Compound  Space group  Theory  Remark  Total magnetic moment per atom [Bohr magnetons per atom]
CsYZr3N5  P63mc  r2SCAN+rVV10  -  0.00
NaCaAs  P4/nmm  r2SCAN+rVV10  -  0.00
Y2GaI2  R-3m  optB86b-vdW  -  0.00
NiRh2Te4  C2/m  r2SCAN  -  0.00
LaPd  Fm-3m  PBE  -  0.00
Pb2HgO2Cl2  C2/m  optB86b-vdW  -  0.00
HfCu2As2  P-3m1  r2SCAN+rVV10  -  0.00
LiPb2Se6  I4/mcm  r2SCAN+rVV10  -  0.00
ThAl2Si  P-3m1  r2SCAN  -  0.00
BaTaO3  Pm-3m  r2SCAN  -  0.00
Rb2AgCl3  Pnma  r2SCAN+rVV10  -  0.00
HoThAl4  Immm  r2SCAN  4f moments left out  0.00
Th2AuSi3  Imm2  r2SCAN+rVV10  -  0.00
LuZrF7  P-421m  r2SCAN  -  0.00
BaIr6B3  P-6m2  r2SCAN  -  0.00
Sm2PaPO4  R-3m  r2SCAN  4f moments left out  0.00
La2ThC2  P-3m1  r2SCAN+rVV10  -  0.00
Rb2Zn3O4  C2/c  r2SCAN+rVV10  -  0.00
CsYHgSe3  Cmcm  r2SCAN+rVV10  -  0.00
TlPb2BrCl6  P21/c  r2SCAN+rVV10  -  0.00
Te2I  C2/m  rev-vdW-DF2  -  0.00
Cu3TeI  P213  r2SCAN+rVV10  -  0.00
BiHg2O(BO3)  Cm  r2SCAN+rVV10  -  0.00
Mo3GaB3  Cmcm  r2SCAN+rVV10  -  0.00